DFT results

r2SCAN on r2SCAN+rVV10 geometries predicts that a surface In atom (bonded to 5 O; 1.5 Å below the adsorbate-free surface's top heavy atom) beside the adsorbed product of the step O-H* + Ta(NMe2)5 → O-Ta(NMe2)4* + HNMe2 on surface-hydroxylated bixbyite-structured In$_{2}$O$_{3}$(111) bearing 3.4 bridge-bonded OH per nm² (adsorbate coverage of 0.56 per nm²) (remark: the product may have lower forms) has a Bader atomic charge q(In) in the electronic ground state of 1.88 e and a q$_{Bader}$(In) with the core hole (hole charge included) of 2.29 e.